When the Σ21 (111) twist grain boundary in fcc Ag is calculated with r²SCAN, the nearest-neighbor Ag-Ag distance is 2.70 angstrom.